Computed values

HSE06 hybrid DFT gives a near-interface Si vacancy with added H at Si$_3$N$_4$ on Si(001) (1.2 angstroms inside the silicon from interface 1) (remark: one site in one model; includes a wider rearrangement of the stack; its rebonding leaves an atom further out short of a bond; not checked against measurements) a binding energy (positive if bound) relative to interstitial H 8.5 Å into the Si (Fermi level at the VBM of Si) of 1.94 eV.